Calculated properties

Crystal; Space group; Method; Remark; Mixing energy relative to GeTe and GeSe in the R3m structure [meV atom⁻¹]
Ge2TeSe; Pm; HSE06; doubtful: it includes the strain energy of another functional's geometry; -17.35